Simulation summary

KCdSb (P4/nmm), (100) surface, 14.4 Å film | MACE-MPA-0 (machine-learned potential) | surface energy γ: 0.4 J/m^2
(110)-oriented zircon-type HfSiO4 surface, film thickness 4.6 Å | MACE-MPA-0 (machine-learned potential) | surface energy γ: 1.2 J/m^2
(11-20)-oriented rhombohedral InAlSb2 surface (R3m), film thickness 4.5 Å | revTPSS (remark: doubtful: it includes the strain energy of another functional's geometry) | surface energy γ: 0.4 J/m^2
CaGa2 (P63/mmc), (11-20) surface, 6.8 Å film | r²SCAN (remark: doubtful: it includes the strain energy of another functional's geometry) | surface energy γ: 1.0 J/m^2
(110)-oriented B2 MnRh surface, film thickness 16.7 Å | SevenNet-0 (machine-learned potential) | surface energy γ: 1.5 J/m^2
(001)-oriented B1 NbC surface, film thickness 4.4 Å | GGA-PBEsol | surface energy γ: 1.8 J/m^2; vs measured: NbC (Fm-3m): mean surface energy 2.35 J/m²
(11-20)-oriented rhombohedral CdZnS2 surface (R3m), film thickness 7.9 Å | GGA-PBEsol | surface energy γ: 0.4 J/m^2
Cd5S3SeTe (R3m), (11-20) surface, 4.2 Å film | GGA-PBE (remark: doubtful: it includes the strain energy of another functional's geometry) | surface energy γ: 0.2 J/m^2
(11-20)-oriented 1H-CaAlSi surface, film thickness 4.2 Å | r²SCAN (remark: doubtful: it includes the strain energy of another functional's geometry) | surface energy γ: 1.1 J/m^2
Ni3Fe (I4/mmm), (100) surface, 7.1 Å film | GGA-PBE | surface energy γ: 2.3 J/m^2
(0001)-oriented 4H hexagonal Ag surface, film thickness 4.8 Å | GGA-PBE | surface energy γ: 0.7 J/m^2; vs measured: Ag (phase not stated): mean surface energy 1.12 J/m² (at melting point)
(10-10)-oriented wurtzite HgTe surface, film thickness 16.0 Å | GGA-PBEsol | surface energy γ: 0.2 J/m^2
(100)-oriented orthorhombic TiSi surface (Cmmm), film thickness 3.6 Å | GGA-PBEsol | surface energy γ: 1.8 J/m^2
MgZnTe2 (Pmc21), (110) surface, 3.9 Å film | GGA-PBE | surface energy γ: 0.2 J/m^2
(10-10)-oriented 3R-CuInO2 surface, film thickness 5.7 Å | GGA-PBEsol | surface energy γ: 1.3 J/m^2
FePd (P-6m2), (11-20) surface, 8.2 Å film | MEAM (force field) | surface energy γ: 2.0 J/m^2
(11-20)-oriented trigonal CuGaOS surface (P3m1), film thickness 3.5 Å | MACE-MPA-0 (machine-learned potential) | surface energy γ: 0.0 J/m^2
(001)-oriented cubic Co surface (Fm-3m), film thickness 19.1 Å | GGA-PBEsol | surface energy γ: 2.9 J/m^2; vs measured: Co (Fm-3m): mean surface energy 2.282 J/m² (high temperature, near melting point)
(001)-oriented MnP-type PdGe surface, film thickness 12.7 Å | GGA-PBE | surface energy γ: 1.2 J/m^2
(11-20)-oriented w-BN surface, film thickness 3.8 Å | PET-OMAD-S (machine-learned potential) | surface energy γ: 2.7 J/m^2
(010)-oriented orthorhombic Ni2GeSi surface (Pmn21), film thickness 15.7 Å | GGA-PBEsol | surface energy γ: 2.0 J/m^2
(11-20)-oriented trigonal Cs2PtC2 surface (P-3m1), film thickness 11.5 Å | GGA-PBEsol | surface energy γ: 0.3 J/m^2
(11-20)-oriented rhombohedral IrCo surface (R-3m), film thickness 5.3 Å | GGA-PBE (remark: not the ground state) | surface energy γ: 2.6 J/m^2
(001)-oriented orthorhombic NiGe surface, film thickness 11.7 Å | GGA-PBE | surface energy γ: 1.4 J/m^2